r2SCAN predicts that trigonal MgCo6Si4Ge2 (P3m1) (-1% biaxial strain in the (0001) plane) has a computed band gap E_g of 0.00 eV.